{"formula": "wurtzite AlN", "sg": "P63mc", "case": "Ge on Al's site next to Si on Al's site, in its lowest form at each charge", "xc": "DD-r²SCAN", "remark": "not checked against measurements", "lowest principal value of the elastic dipole (positive if it expands the crystal) (charge -2, Fermi level at the valence band top) [eV]": 9.4, "middle principal value of the elastic dipole (positive if it expands the crystal) (charge -2, Fermi level at the valence band top) [eV]": 15.9, "highest principal value of the elastic dipole (positive if it expands the crystal) (charge -2, Fermi level at the valence band top) [eV]": 23.3}
{"formula": "3C-silicon carbide", "case": "nickel dopant on a silicon site, most stable geometry for each charge state", "xc": "r²SCAN", "remark": "not checked against measurements", "lowest principal value of the elastic dipole (positive if it expands the crystal) (charge +1, Fermi level at the valence band top) [eV]": -1.3, "middle principal value of the elastic dipole (positive if it expands the crystal) (charge +1, Fermi level at the valence band top) [eV]": -1.3, "highest principal value of the elastic dipole (positive if it expands the crystal) (charge +1, Fermi level at the valence band top) [eV]": 5.6}
{"formula": "hexagonal lanthanum oxide", "case": "germanium dopant on a lanthanum site, most stable geometry for each charge state", "xc": "DD-r²SCAN", "remark": "not checked against measurements", "lowest principal value of the elastic dipole (positive if it expands the crystal) (charge -3, Fermi level at the valence band top) [eV]": 4.8, "middle principal value of the elastic dipole (positive if it expands the crystal) (charge -3, Fermi level at the valence band top) [eV]": 19.5, "highest principal value of the elastic dipole (positive if it expands the crystal) (charge -3, Fermi level at the valence band top) [eV]": 23.4}
{"formula": "IGZO (InGaZnO4)", "sg": "P2/m, #10", "case": "tungsten dopant on a gallium site, chemically ordered cations, lowest-energy relaxed structure in each charge state", "xc": "HSE", "remark": "not checked against measurements", "lowest principal value of the elastic dipole (positive if it expands the crystal) (charge +3, Fermi level at the valence band top) [eV]": 8.0, "middle principal value of the elastic dipole (positive if it expands the crystal) (charge +3, Fermi level at the valence band top) [eV]": 13.5, "highest principal value of the elastic dipole (positive if it expands the crystal) (charge +3, Fermi level at the valence band top) [eV]": 24.7}
{"formula": "hafnium oxide (HfO2)", "sg": "Pca21, #29", "case": "tantalum dopant on a hafnium site, most stable geometry for each charge state", "xc": "r²SCAN", "remark": "not checked against measurements", "lowest principal value of the elastic dipole (positive if it expands the crystal) (charge +1, Fermi level at the valence band top) [eV]": -7.1, "middle principal value of the elastic dipole (positive if it expands the crystal) (charge +1, Fermi level at the valence band top) [eV]": -5.3, "highest principal value of the elastic dipole (positive if it expands the crystal) (charge +1, Fermi level at the valence band top) [eV]": -1.8}
{"formula": "bixbyite indium oxide", "case": "helium interstitial, at the global minimum of its migration energy profile", "xc": "r²SCAN", "remark": "not checked against measurements", "lowest principal value of the elastic dipole (positive if it expands the crystal) (charge 0) [eV]": 1.1, "middle principal value of the elastic dipole (positive if it expands the crystal) (charge 0) [eV]": 3.2, "highest principal value of the elastic dipole (positive if it expands the crystal) (charge 0) [eV]": 3.2}
{"formula": "β-silicon nitride", "case": "boron–oxygen complex (B_Si–O_i), most stable geometry for each charge state", "xc": "HSE", "remark": "not checked against measurements", "lowest principal value of the elastic dipole (positive if it expands the crystal) (charge -1, Fermi level at the valence band top) [eV]": -12.7, "middle principal value of the elastic dipole (positive if it expands the crystal) (charge -1, Fermi level at the valence band top) [eV]": -6.6, "highest principal value of the elastic dipole (positive if it expands the crystal) (charge -1, Fermi level at the valence band top) [eV]": -4.2}
{"formula": "monoclinic zirconia", "sg": "P21/c, #14", "case": "cadmium dopant on a zirconium site, most stable geometry for each charge state", "xc": "HSE", "remark": "not checked against measurements", "lowest principal value of the elastic dipole (positive if it expands the crystal) (charge 0) [eV]": 3.3, "middle principal value of the elastic dipole (positive if it expands the crystal) (charge 0) [eV]": 10.8, "highest principal value of the elastic dipole (positive if it expands the crystal) (charge 0) [eV]": 13.9}
{"formula": "sinoite (disilicon dinitride oxide)", "case": "copper dopant on a silicon site, most stable geometry for each charge state", "xc": "HSE", "remark": "the supercell may bias an open shell's anisotropy; not checked against measurements", "lowest principal value of the elastic dipole (positive if it expands the crystal) (charge -2, Fermi level at the valence band top) [eV]": 8.6, "middle principal value of the elastic dipole (positive if it expands the crystal) (charge -2, Fermi level at the valence band top) [eV]": 11.1, "highest principal value of the elastic dipole (positive if it expands the crystal) (charge -2, Fermi level at the valence band top) [eV]": 17.9}
{"formula": "BN", "sg": "F-43m", "case": "interstitial B, in its lowest form at each charge", "xc": "DD-r²SCAN", "remark": "not checked against measurements", "lowest principal value of the elastic dipole (positive if it expands the crystal) (charge +1, Fermi level at the valence band top) [eV]": 19.5, "middle principal value of the elastic dipole (positive if it expands the crystal) (charge +1, Fermi level at the valence band top) [eV]": 19.5, "highest principal value of the elastic dipole (positive if it expands the crystal) (charge +1, Fermi level at the valence band top) [eV]": 45.7}
{"formula": "wurtzite GaN", "sg": "P63mc", "case": "Ge on Ga's site next to a vacancy of Ga, in its lowest form at each charge", "xc": "r²SCAN", "remark": "not checked against measurements", "lowest principal value of the elastic dipole (positive if it expands the crystal) (charge -2, Fermi level at the valence band top) [eV]": 0.1, "middle principal value of the elastic dipole (positive if it expands the crystal) (charge -2, Fermi level at the valence band top) [eV]": 0.6, "highest principal value of the elastic dipole (positive if it expands the crystal) (charge -2, Fermi level at the valence band top) [eV]": 4.9}
{"formula": "ordered Hf0.5Zr0.5O2", "sg": "Pc, #7", "case": "aluminum–fluorine complex (Al_Hf–F_O), atomically ordered alloy, global-minimum geometry for each charge state q", "xc": "DD-r²SCAN", "remark": "the supercell may bias an open shell's anisotropy; not checked against measurements", "lowest principal value of the elastic dipole (positive if it expands the crystal) (charge -1, Fermi level at the valence band top) [eV]": -1.9, "middle principal value of the elastic dipole (positive if it expands the crystal) (charge -1, Fermi level at the valence band top) [eV]": 1.0, "highest principal value of the elastic dipole (positive if it expands the crystal) (charge -1, Fermi level at the valence band top) [eV]": 5.5}
{"formula": "alpha-alumina", "case": "nitrogen–vacancy complex (N_O–V_Al), most stable geometry for each charge state", "xc": "r²SCAN", "remark": "the supercell may bias an open shell's anisotropy; not checked against measurements", "lowest principal value of the elastic dipole (positive if it expands the crystal) (charge -1, Fermi level at the valence band top) [eV]": -3.7, "middle principal value of the elastic dipole (positive if it expands the crystal) (charge -1, Fermi level at the valence band top) [eV]": 6.8, "highest principal value of the elastic dipole (positive if it expands the crystal) (charge -1, Fermi level at the valence band top) [eV]": 15.6}
{"formula": "zincite (zinc oxide)", "case": "antimony dopant on a zinc site, most stable geometry for each charge state", "xc": "HSE", "remark": "not checked against measurements", "lowest principal value of the elastic dipole (positive if it expands the crystal) (charge +1, Fermi level at the valence band top) [eV]": 7.2, "middle principal value of the elastic dipole (positive if it expands the crystal) (charge +1, Fermi level at the valence band top) [eV]": 11.8, "highest principal value of the elastic dipole (positive if it expands the crystal) (charge +1, Fermi level at the valence band top) [eV]": 12.3}
{"formula": "zinc-blende Si0.5Ge0.5", "case": "gallium–vacancy complex (Ga_Si–V_Si), atomically ordered alloy, global-minimum geometry for each charge state q", "xc": "HSE", "remark": "not checked against measurements", "lowest principal value of the elastic dipole (positive if it expands the crystal) (charge 0) [eV]": -12.9, "middle principal value of the elastic dipole (positive if it expands the crystal) (charge 0) [eV]": -2.5, "highest principal value of the elastic dipole (positive if it expands the crystal) (charge 0) [eV]": 2.6}
{"formula": "alpha-quartz silica", "sg": "P3221, #154", "case": "platinum dopant on a silicon site, most stable geometry for each charge state", "xc": "HSE", "remark": "the supercell may bias an open shell's anisotropy; not checked against measurements", "lowest principal value of the elastic dipole (positive if it expands the crystal) (charge 0) [eV]": -2.6, "middle principal value of the elastic dipole (positive if it expands the crystal) (charge 0) [eV]": 3.9, "highest principal value of the elastic dipole (positive if it expands the crystal) (charge 0) [eV]": 14.3}